Calculated properties

Task: estimate the r2SCAN on r2SCAN+rVV10 geometries result for HfS2 (P-3m1) with 4.17% of the Hf sites occupied by V (6.2×10²⁰ cm⁻³) (periodically doped bulk layered solid, neutral dopants, cell held at the pristine r2SCAN+rVV10 size and shape, no spin-orbit interaction) (remark: not checked against measurements).
Answer: CBM weight on V 10 % and CBM exchange splitting ΔEex (minority − majority) -0.090 eV